Calculated properties

Crystal & Symmetry & Case & Functional & Remark & Result & observed \\
\hline
beta-PdBi$_{2}$ & - & neutral Bi-on-Pd antisite (BiPd), (001) biaxial strain ε = -1.2%, 27-atom cell, Bi-rich limit & rev-vdW-DF2 & doubtful & formation energy 2.12 eV & - \\
Co$_{2}$Fe$_{2}$Mn(001) slab & C2/m & film 13.6 angstroms in thickness & GGA-PBE & - & specific surface energy 2.51 J m⁻² & - \\
La$_{2}$SrP$_{2}$Cl$_{2}$ & Cc & neutral La-site vacancy (VLa) (site 2 of 2), supercell size: 28 atoms, reference: pure elements & PET-OMat-S (machine-learned potential) & - & formation energy 3.70 eV & - \\
MoSeTe & P2$_{1}$/m & two-dimensional structure, layer count 5 & PBE+D3(BJ) & - & work function Φ 4.65 eV & - \\
ordered Sn$_{0.5}$Si$_{0.25}$Ge$_{0.25}$O$_{2}$ & Immm & neutral O-site vacancy (VO) (next to 1 Ge and 2 Sn), supercell size: 24 atoms, reference: pure elements & GGA-PBE & doubtful & formation energy 3.69 eV & - \\
SnNaN & P6$_{3}$mc & Sb on the Sn site (SbSn), 12.5% Sb doping & r²SCAN & doubtful & c 10.88 Å & - \\
W2GeSi3 & Cmmm & - & DFT-LDA & doubtful: it includes the strain energy of another functional's geometry & E$_{f}$ -0.30 eV/atom & - \\
InFe3O6 & R3 & Hg substituting for In, 1 in 4 & GGA-PBEsol & doubtful & ΔE$_{sub}$ 3.40 eV & - \\
fcc Al(001) slab & - & film 10.0 angstroms in thickness & SevenNet-l3i5 (machine-learned potential) & - & specific surface energy 0.78 J m⁻² & Al (Fm-3m): mean surface energy 1.08 J/m² (polycrystal) \\
Mo6GaSb & Pm-3 & neutral Sb vacancy, 32-atom cell & GGA-PBEsol & - & N(E) within ~0.4 eV of E$_{F}$ 0.520 states/eV per atom & - \\
Rb3Mn2Cl7 & I4/mmm & neutral Cl vacancy (site 2 of 3), 24-atom cell & GGA-PBE & - & net spin magnetic moment per cell 19.07 μB; maximum local spin moment 4.222 μB & - \\
Ni$_{3}$PtGe$_{2}$Si$_{2}$ & P4mm & at a (001) biaxial strain of -1% & r²SCAN & - & N(E) within ~0.4 eV of E$_{F}$ 0.281 states/eV per atom & - \\
Al$_{2}$Mg$_{3}$O$_{6}$ & R3m & neutral Al-site vacancy (VAl) (6-fold site), supercell size: 44 atoms, reference: pure elements & r²SCAN & - & formation energy 11.23 eV & - \\
Cu$_{5}$Au$_{2}$(100) slab & C2/m & film 13.1 angstroms in thickness & GGA-PBE & - & N(E) within ~0.2 eV of E$_{F}$ 0.280 states/eV per atom & - \\
ordered Zn$_{0.5}$Cd$_{0.5}$SnAsP & P1 & - & mBJ & - & calculated E$_{gap}$ 0.91 eV & - \\
ordered Mg$_{0.6}$Zn$_{0.4}$O & C2/m & - & GGA-PBEsol & without LO-TO splitting & highest-frequency Γ mode without LO–TO splitting 551 cm-1 & - \\